First-principles data

Compound, Symmetry, System, Functional, Remark, Result
CrB-type YSi, -, -, PET-MAD-S 1.6 (machine-learned potential), -, volume 21.7 Å3/atom
VCr2Sn, Fm-3m, -, LDA, doubtful; without LO-TO splitting, highest Γ-point phonon frequency 266 cm^-1
Sn3SeO6, P-1, "biaxial ε_∥ = -1.6%, (001) plane", rev-vdW-DF2, -, first-shell Sn bond distance (max.) 2.772 Å; (001) out-of-plane strain 1.649 %
HfZr3S7Se, P3m1, at 4.5 GPa, PBE+D3(BJ), -, volume 20.1 Å3/atom
ScInN2, Pmm2, "under biaxial strain of +1.5% in the (001) plane, other dimensions fixed", PBEsol, -, average of the two in-plane principal stresses (tension taken as positive) 6.624 GPa
Tl5CoF8, R-3m, -, PBE+U, -, total magnetic moment per atom 0.00 μ_B/atom
Cu3TaSe3S, R3m, "under biaxial strain of +1.5% in the (11-20) plane, other dimensions fixed", PET-OMAD-S (machine-learned potential), -, E(ε) − E(0) 2.661 meV per atom; average of the two in-plane principal stresses (tension taken as positive) 1.272 GPa
In4PO4I, C2/m, +1% [100] uniaxial strain, PET-OMAD-S (machine-learned potential), -, volume 18.9 Å3/atom
Sc2Ga3BN6, Cm, -, WC, doubtful: it includes the strain energy of another functional's geometry, formation enthalpy -1.07 eV atom⁻¹
HfSSe, -, "sheet, +3.2% uniaxial strain along a shortest lattice vector", PBEsol, -, lowest zone-center optical phonon frequency (negative if imaginary) 102.4 cm^-1
NbSe2, -, "2D form, ΔL/L_0 = +2.4% along the in-plane direction orthogonal to a shortest lattice vector, other dimensions clamped", revPBE, -, work function φ 5.49 eV
cinnabar-phase CdTe, -, "biaxial ε_∥ = -0.75%, (0001) plane", PBE+D3(BJ), -, E(ε) − E(0) 0.485 meV per atom; average of the two in-plane principal stresses (tension taken as positive) -0.351 GPa
In3GaN4, P3m1, -, PBE+D3, doubtful: it includes the strain energy of another functional's geometry, formation enthalpy -0.04 eV atom⁻¹
InAl4Sb5, R3m, at 2 GPa, vdW-DF2, -, directional harmonic mean hole mass ⟨1/m_h*⟩⁻¹ 0.180 m0
Mg2SeS, P63mc, -, SevenNet-0 (machine-learned potential), -, volume 25.0 Å3/atom
W3ReSSe7, P3m1, -, GFN1-xTB (tight binding), doubtful: it relaxed to a cell whose proportions differ from the given one's by over 8%, computed energy band gap 0.00 eV